At the r2SCAN+rVV10 level, HfCl4 adsorbed on a full inhibitor layer of 1,2-ethanedithiol (bound by ethanedithiol → C2H5S2* + ½ H2; 6.1 per nm²) on Cu (111), bare (1.48 nm² cell) (remark: not checked against measurements) shows a molecular adsorption energy, E(surface + molecule) − E(surface) − E(molecule) of -0.72 eV.

According to optB88-vdW//r2SCAN+rVV10, (cyclopentadienyl)tris(dimethylamido)hafnium adsorbed on a full inhibitor layer of trimethoxy(phenyl)silane (bound by SiPh(OMe)3 + H* → SiC8H11O2* + CH4O; 2.5 per nm²) on non-crystalline HfO2 with 6.7 surface OH groups per square nanometer (1.19 nm² cell) (remark: not checked against measurements; one patch of a glass that a learned potential made) has a molecular adsorption energy, E(surface + molecule) − E(surface) − E(molecule) of -1.06 eV.

According to optB88-vdW//r2SCAN+rVV10, tricarbonyl(2,3-dimethylbutadiene)ruthenium adsorbed on bare NiSi(010) slab cut from the Pnma cell with b as its shortest edge (1.13 nm² cell) (remark: not checked against measurements; a lower, reacted state exists; includes a rearrangement of the surface; the slab has a lower form) has a molecular adsorption energy, E(surface + molecule) − E(surface) − E(molecule) of -1.84 eV.

At the rev-vdW-DF2//r2SCAN+rVV10 level, MoO2Cl2 adsorbed on a full inhibitor layer of butanethiol (bound by BuSH → C4H9S* + ½ H2; 5.6 per nm²) on pristine (100) surface of TiN (1.78 nm² cell) (remark: not checked against measurements; the reference layer relaxed to a lower form) shows a molecular adsorption energy, E(surface + molecule) − E(surface) − E(molecule) of -0.32 eV.

At the HSE06-D3(BJ)//r2SCAN+rVV10 level, tetrakis(dimethylamido)hafnium adsorbed on a full inhibitor layer of (dimethylamino)trimethylsilane (bound by SiMe3(NMe2) → SiMe3(NMe2)*; 0.9 per nm²) on F-terminated amorphous Al2O3 (7.2 F nm⁻²) (1.11 nm² cell) (remark: not checked against measurements; crowded by its periodic images; includes a rearrangement of the surface; one patch of a glass that a learned potential made; the slab has a lower form) shows a molecular adsorption energy, E(surface + molecule) − E(surface) − E(molecule) of -1.08 eV.

At the r2SCAN+rVV10 level, MoO2Cl2 adsorbed on a full inhibitor layer of phenol (bound by phenol + OH* → C6H5O* + H2O; 4.1 per nm²), less one molecule per cell, on non-crystalline SiO2 with 4.1 surface OH groups per square nanometer (1.45 nm² cell) (remark: not checked against measurements; one patch of a glass that a learned potential made; the slab has a lower form) shows a molecular adsorption energy, E(surface + molecule) − E(surface) − E(molecule) of -0.58 eV.

At the optB88-vdW//r2SCAN+rVV10 level, MoF6 adsorbed on a full inhibitor layer of ethanol (bound by EtOH → C2H5O* + ½ H2; 6.7 per nm²), less one molecule per cell, on bare W(110) (1.48 nm² cell) (remark: not checked against measurements; the adsorbed precursor is ionized, so this holds only at about one per cell; the reference layer relaxed to a lower form) shows a molecular adsorption energy, E(surface + molecule) − E(surface) − E(molecule) of -1.81 eV.

According to rev-vdW-DF2//r2SCAN+rVV10, tetrakis(dimethylamido)hafnium adsorbed on a full inhibitor layer of (dimethylamino)trimethylsilane (bound by SiMe3(NMe2) → SiC3H9* + C2H6N*; 1.1 per nm²), less one molecule per cell, on Ru(0001)-(2×2)-O (0.25 ML, hcp sites) (1.76 nm² cell) (remark: not checked against measurements) has a molecular adsorption energy, E(surface + molecule) − E(surface) − E(molecule) of -2.37 eV.